Task: estimate the transition-state theory on r²SCAN+rVV10 result for the etch step (*Ge)(*GeH)(*Si)Si(OH) + HF(g) + HF(g) → (*GeH)(*Si)SiF(OH) + *GeH + HF(g) (HF breaking the Si-Ge back bond, with a second HF as the proton's relay) on slab of Si0.5Ge0.5(100) with OH and H bonded to the Si and Ge atoms of each dimer, respectively, on alternating sides of the row (at the Si that starts bonded to O at 1.66, Si at 2.36, Ge at 2.39 and Ge at 2.47 Å, whose 2.39 Å bond breaks, 1.22 nm² cell) (remark: this method missed its lab check on barriers; one random arrangement of the alloy).
Answer: log10 of the rate constant of crossing the barrier in s⁻¹ (from the adsorbed state, 25 °C) -12.8, log10 of the rate constant of crossing the barrier in s⁻¹ (from the adsorbed state, 250 °C) -1.8 and log10 of the rate constant of crossing the barrier in s⁻¹ (from the adsorbed state, 600 °C) 4.1

Q: What does transition-state theory on r²SCAN+rVV10 give for the reaction SiHCl3(g) + H* → SiHCl2* + HCl(g) (exchange with a surface group; the two bonds swap partners) at a surface Si atom on hydrogen-passivated silicon (001) surface with 2×1 periodicity (2.36 nm² cell) (remark: not checked against measurements)?
A: The log10 of the rate constant of crossing the barrier in s⁻¹ (from the adsorbed state, 800 °C) is 3.9.

Q: What does transition-state theory on HSE06-D3(BJ)//r²SCAN+rVV10 give for the reaction O-AlCl2* + OH → O-AlCl(OH)* + Cl (ligand's substitution by a radical; following O-H* + AlCl3 → O-AlCl2* + HCl; the grafted Al is bonded to one O and one OH of the surface) on (101) face of α-cristobalite (SiO2) bearing 4.9 single silanols (≡Si–OH) per square nanometre (1.63 nm² cell) (remark: not checked against measurements; an electron probably moves on adsorption; the products lie above the transition state; the surface has already gained unpaired spins)?
A: The log10 of the rate constant of crossing the barrier in s⁻¹ (from the adsorbed state, 100 °C) is 8.8, the log10 of the rate constant of crossing the barrier in s⁻¹ (from the adsorbed state, 200 °C) is 9.6, the log10 of the rate constant of crossing the barrier in s⁻¹ (from the adsorbed state, 300 °C) is 10.1 and the log10 of the rate constant of crossing the barrier in s⁻¹ (from the adsorbed state, 400 °C) is 10.4.